Simulation summary

When SnHgAgCuS4 (No. 82) (+2.25% biaxial strain in the (001) plane) is calculated with PET-MAD-S 1.6 (machine-learned potential), the lowest optical phonon frequency at Γ (imaginary shown as negative) is 37.08 cm⁻¹.
When AlMoTi2 (No. 225) is calculated with PET-OMAD-S (machine-learned potential), the K_0 is 149 GPa.
We ran HISS on MgLiAgTiSe4 (I-4) and found that its stiffness matrix element C33 is 49.81 GPa, its stiffness matrix element C44 is 15.84 GPa, its highest phonon frequency at q = 0 for the cell used in the calculation is 348.7 cm⁻¹, its Poisson's ratio (Voigt–Reuss–Hill average) is 0.363, its polycrystalline P-wave velocity is 3.748 km s⁻¹ and its transverse elastic wave velocity in the polycrystal is 1.738 km s⁻¹.
When V3Cu (Pm-3n) is calculated with PBEsol+SOC, the computed energy band gap is 0.00 eV.
We ran GGA-PBEsol on tetragonal zircon BiVO4 (I41/amd) (+1.6% biaxial strain in the (001) plane, other dimensions held) and found that its lowest optical phonon frequency at Γ (imaginary shown as negative) is 57.74 cm⁻¹, its direction-averaged optical dielectric constant is 5.674, its static refractive index n(0) averaged over directions is 2.382 and its birefringence (n_e − n_o) is 0.374. Experimentally, unstrained BiVO4 (phase not stated) has a refractive index of 2.45 (at 670 nm, mean index).
When Ni5GeSi (No. 123) is calculated with PET-OMat-S (machine-learned potential), the K_0 is 184 GPa.
When PbSiO4 (C2221) is calculated with r²SCAN, the cell volume per atom is 14.8 Å^3/atom.
When ordered Ga0.8Al0.2P (No. 44) is calculated with r2SCAN+D3(BJ), the computed direct gap E_g,dir is 1.965 eV.
We ran GGA-PBEsol on Ga3Co2Ni (No. 123) and found that its E_f is -0.35 eV atom⁻¹.
We ran r²SCAN on NaLi5O6 (Cm) and found that its cell volume per atom is 9.4 Å^3/atom.
We ran r²SCAN on Au2MgSr (No. 123) (on the lattice of CaMgAu2) and found that its mean NN distance is 2.909 Å and its average nearest-neighbor distance at the 14-coordinate Sr site is 3.293 Å.
We ran TM on MoHfGe (No. 62) and found that its computed energy band gap is 0.00 eV.